ZrTiZnN (Cmcm) by r2SCAN -> 11 component of the elastic stiffness tensor in Voigt notation 304 GPa, 12 component of the elastic stiffness tensor in Voigt notation 101 GPa, 13 component of the elastic stiffness tensor in Voigt notation 100 GPa, 22 component of the elastic stiffness tensor in Voigt notation 246 GPa, 23 component of the elastic stiffness tensor in Voigt notation 82.0 GPa, 33 component of the elastic stiffness tensor in Voigt notation 359 GPa
Ca-Y compound CaY5 (Amm2, #38) by r2SCAN -> 11 component of the elastic stiffness tensor in Voigt notation 67.5 GPa, 12 component of the elastic stiffness tensor in Voigt notation 15.1 GPa, 13 component of the elastic stiffness tensor in Voigt notation 15.3 GPa, 22 component of the elastic stiffness tensor in Voigt notation 75.8 GPa, 23 component of the elastic stiffness tensor in Voigt notation 26.5 GPa, 33 component of the elastic stiffness tensor in Voigt notation 73.5 GPa